First-principles data

1. reaction Mo(N(CH3)2)(NH2)* → Mo(N(CH3)2)(NH)* + H* on Mo/N-terminated β-Mo2N(001): rev-vdW-DF2 N-H distance in the transition state (breaking bond) 1.44 Å, magnitude of the transition state's imaginary frequency (rigid slab) 1344 cm-1, net Bader charge on the adsorbate in the transition state -0.60 e, zero-point correction to the forward barrier -0.20 eV